Computed values

Crystal  Case  Method  Remark  Adsorbate-induced VL shift vs. the surface before adsorption [eV]
($\bar{1}$11) face of monoclinic-phase HfO$_{2}$ hydroxylated to 2.3 terminal and 2.3 bridging OH nm⁻² with 2.3 coadsorbed H$_{2}$O nm⁻²  reacted SiCl4 (split into Cl3Si (on Hf and O) and Cl (with no bond to the surface)), at a coverage of 0.76/nm²  r2SCAN on r2SCAN+rVV10 geometries  other products may be lower  1.33